amorphous InGaZnO4 (cooled at 270 K/ps), H atom (neighbours Ga at 1.66 Å (which has 4 O), In at 2.31 Å (4 O); nearest O at 2.62 and 2.62 Å) at an O vacancy holding one H (charge +1; as H on metal; the missing O was bonded to 2 In and 1 Ga; nearest metals Ga at 1.9 Å, In at 2.3 Å, In at 2.6 Å, Zn at 2.8 Å and In at 3.1 Å)
functional: LAK on r2SCAN geometries
remark: such values missed their lab check, which had only other elements; a learned potential made the glass
²H quadrupolar coupling constant (C_Q): 0.058 MHz
EFG asymmetry parameter η: 0.15

In-Ga-Zn oxide (amorphous, 1:1:2 metal atomic ratio), H atom (neighbours Zn at 1.68 Å (which has 3 O), In at 1.97 Å (4 O); nearest O at 2.50 and 2.56 Å) at interstitial H (charge -1; as H on metal; nearest metals Zn at 1.7 Å, In at 2.0 Å, Zn at 2.5 Å, Ga at 3.1 Å and Zn at 3.1 Å)
functional: LAK on r2SCAN geometries
remark: such values missed their lab check, which had only other elements; a learned potential made the glass; usually not the lowest form at this charge; the sign means little, as η is near 1
²H quadrupolar coupling constant (C_Q): 0.039 MHz
EFG asymmetry parameter η: 0.94